Calculated properties

PBEsol predicts that the LiAuAsCl (010) surface (Pmmn, No. 59) (7.1 Å film) has a mean distance to the nearest neighbour of 2.451 Å, a distance between the film's outermost nuclei of 5.184 Å and a shortest distance between two atoms of 2.386 Å.
PBEsol predicts that the (001) facet of low cristobalite (SiO2) (5.3 Å film) has a mean distance to the nearest neighbour of 1.582 Å, a distance between the film's outermost nuclei of 4.133 Å and a shortest distance between two atoms of 1.531 Å.
PBE gives a (100) film of TaWGe2Si2 (about 8 Å thick (on the ordered crystal's own axes), with Pt for the outermost Ge) a mean distance to the nearest neighbour of 2.638 Å, a height between the outermost atoms of 7.076 Å and a distance from a replaced site to the nearest atom of the rest of the film of 2.707 Å.
PBEsol gives the YAlO3 (11-20) surface (R-3c, No. 167) (7.9 Å film) a mean distance to the nearest neighbour of 1.933 Å, a distance between the film's outermost nuclei of 7.142 Å and a shortest distance between two atoms of 1.829 Å.